Nb4TeSe (Imma) was studied in r2SCAN+D3(BJ), where its average nearest-neighbor distance around Te (CN = 5) equals 2.894 Å.